| Crystal | Space group | Theory | Result |
|---|---|---|---|
| MgCu8Sn3 | P3m1 | DFT-r2SCAN | copper 3d density of states at the Fermi energy per eV per copper atom 0.075; tin 5s density of states at the Fermi energy per eV per tin atom 0.12; tin 5p density of states at the Fermi energy per eV per tin atom 0.36 |
| BaCa₂(AsO₄)₂ | R3̄, #148 | DFT-r2SCAN | per-atom electron population of the occupied Ba(5p) states 5.9; band center ε_5p − E_VBM of occupied Ba states -9.62 eV; per-atom electron population of the occupied As(4s) states 0.5; band center ε_4s − E_VBM of occupied As states -7.61 eV; per-atom electron population of the occupied As(4p) states 1.2; band center ε_4p − E_VBM of occupied As states -4.16 eV |
| Na2BaCuV2O8 | C2/c | DFT-r2SCAN | C11 119 GPa; C12 56.3 GPa; C13 41.1 GPa; C22 106 GPa; C23 47.6 GPa; C33 147 GPa |
| Sc₂ZrIr₉ | P4/mmm, #123 | DFT-r2SCAN | per-atom electron population of the occupied Sc(3d) states 2.0; Sc 3d-band center vs. EF (occupied states) -2.78 eV; per-atom electron population of the occupied Zr(4d) states 3.1; Zr 4d-band center vs. EF (occupied states) -3.34 eV; per-atom electron population of the occupied Ir(5d) states 7.9; Ir 5d-band center vs. EF (occupied states) -2.97 eV |
| MgIrCu | Imma, #74 | DFT-r2SCAN | reflectivity for light of wavelength 450 nm 55 %; reflectivity for light of wavelength 550 nm 54 %; reflectivity for light of wavelength 633 nm 58 %; reflectivity for light of wavelength 650 nm 59 % |
| CaAuIn | P6̄m2, #187 | DFT-r2SCAN | Fermi-level density of states g(EF) in the presence of SOC 0.41 per eV per atom |
| Ag₃In(AsO₄)₂ | C2/m, #12 | DFT-r2SCAN | Vzz(In) 5.60 ×10²¹ V/m²; (Vxx − Vyy)/Vzz at the In site 0.16; size of the In NMR quadrupolar coupling CQ 104 MHz; frequency of the uppermost In NQR line 17.4 MHz; Vzz(As) 2.37 ×10²¹ V/m²; (Vxx − Vyy)/Vzz at the As site 0.85 |
| Rb2(H3PO4)(SeO4) | Pc | DFT-HSE06 | theoretical energy gap 6.42 eV |
| TlCuMnTe₂ | I4̄m2, #119 | DFT-HSE06 | theoretical minimum vertical gap between the valence and conduction bands 1.26 eV |
| LaCrAl₄ | Pmma, #51 | DFT-r2SCAN | magnetic polarization J 0.28 T; P(EF) -61 % |
| PbIBr | Pnma, #62 | r²SCAN+rVV10 shifted to the HSE06 gap | static index of refraction (electronic only) 2.53; high-frequency dielectric constant 6.42; refractive index n (λ = 589 nm) 2.73; birefringence in the long-wavelength limit 0.129; birefringence (λ = 589 nm) 0.173; Abbe no. 10 |
| BaAl₃Ge₃ | Pm3̄n, #223 | DFT-r2SCAN | unscreened Drude plasma energy 3.66 eV; lowest plasmon energy ħω_pl 12.92 eV; solar absorptance of an opaque sample 54 %; luminous transmittance of a 10 nm thick film 23 %; average interband contribution to Im(ε) in the 800–2500 nm range 11 |